Computed values

Calculations on Ca2ZnTe3 (P-3m1, no. 164) with GGA-PBEsol yield a CBM effective mass of 0.33 m0.

With r2SCAN meta-GGA, we obtain for Ra2ScBiO6 (Fm-3m) (remark: doubtful) a CBM effective mass of 0.55 m0.

With MGGAC, we obtain for MgZn3STe2Se (Pmm2, no. 25) a CBM effective mass of 0.24 m0.

Calculations on SrMg5N2Sb2 (I4/mmm, no. 139) with SCAN yield a CBM effective mass of 0.11 m0.

With MS0, we obtain for Al2In2SnO8 (C2/m) a CBM effective mass of 0.31 m0.

Calculations on SnMn2S6 (P-3m1, no. 164) with r2SCAN+rVV10 (remark: doubtful: the gap is so narrow that the bands may be inverted) yield a CBM effective mass of 0.39 m0.

Calculations on HfZrTiTeO5 (P1) with rVV10 yield a CBM effective mass of 2.53 m0.

Calculations on MgHg2Te3 (P3m1, no. 156) with r2SCAN meta-GGA (remark: doubtful: the gap is so narrow that the bands may be inverted) yield a CBM effective mass of 0.03 m0.